Simulation summary

HfNAt, O substitutional on N (ON) in a sheet, 1 of 8 replaced by SOGGA (remark: doubtful) → WF 3.21 eV
(110) GaMn2V surface [Fm-3m], 6.1 Å thin film by r2SCAN meta-GGA (remark: doubtful) → WF 4.37 eV
(10-10) AlIn2N3 surface [P-3m1], 5.4 Å thin film by DFT (PBEsol) → WF 5.06 eV
Ba3Cu2O5 [Immm], (010) surface, 8.1 Å film by r2SCAN meta-GGA → WF 3.16 eV
(11-20) VCaB4 surface [P6/mmm], 4.5 Å thin film by r2SCAN meta-GGA → WF 3.56 eV
(100) AlFe2 surface [I4/mmm], 4.3 Å thin film by DFT (PBEsol) → WF 3.94 eV
(10-10) Co3Fe2Ge surface [P-3m1], 10.3 Å thin film by r2SCAN meta-GGA → WF 4.09 eV
CoPd2 [Immm], (001) surface, 16.2 Å film by r2SCAN meta-GGA → WF 4.45 eV
(10-10) Al2MgB6 surface [P6/mmm], 9.1 Å thin film by DFT (PBEsol) (remark: doubtful) → WF 5.13 eV
(110) Ir5Ru surface [P4/mmm], 7.6 Å thin film by r2SCAN meta-GGA → WF 5.51 eV
(110) AuNiPd2 surface [P4/mmm], 5.9 Å thin film by r2SCAN+rVV10 → WF 5.04 eV
Y4Au5In [P4/mmm], (110) surface, 10.0 Å film by r2SCAN meta-GGA → WF 3.39 eV